Calculated properties

formula & space group & system & theory & remark & result \\
\hline
tungsten diselenide & - & Se recoil, 2H polytype, 3 W bonds, 150-atom cell, 0 K, lattice relaxed with r2SCAN+rVV10, recoil direction [-0.11 -0.89 1 -0.55], 104° from a bond, straight path passing 1.2 Å from the Se atom 4.9 Å ahead, single trajectory, initial kinetic energy 11.9 eV & r²SCAN molecular dynamics & may be off, as a trajectory didn't conserve energy well & distance of the struck atom from its site (at 7.21 fs) 0.38 Å; distance of the struck atom from its site (at 9.37 fs) 0.50 Å; distance of the struck atom from its site (at 13.8 fs) 0.72 Å; distance of the struck atom from its site (at 18.44 fs) 0.94 Å; distance of the struck atom from its site (at 28.54 fs) 1.38 Å; distance of the struck atom from its site (at 43.22 fs) 1.94 Å \\
ordered In0.5Ga0.5As & - & In recoil, CuAu-ordered zinc blende, PKA bonded to 4 As, 144-atom supercell, 0 K, recoil along [1 0.68 -0.52], 62° from the nearest bond direction, impact parameter 1.3 Å to the As atom 4.7 Å ahead, single trajectory at E_PKA = 10.9 eV & r²SCAN molecular dynamics & - & distance of the struck atom from its site (at 7.84 fs) 0.33 Å; distance of the struck atom from its site (at 10.51 fs) 0.45 Å; distance of the struck atom from its site (at 15.95 fs) 0.67 Å; distance of the struck atom from its site (at 24.42 fs) 1.00 Å; distance of the struck atom from its site (at 33.28 fs) 1.34 Å; distance of the struck atom from its site (at 49.07 fs) 1.89 Å \\
magnesium oxide & Fm-3m, No. 225 & Mg recoil, 74 eV transferred to an atom coordinated to 6 O, single event, 184 atoms per cell, 0 K, initial momentum along [-1 0.09 0.76], 37° off the direction to a bonded atom, Mg lying 2.9 Å downrange at a lateral offset of 0.5 Å & r²SCAN molecular dynamics & - & distance of the struck atom from its site (at 33.83 fs) 2.72 Å \\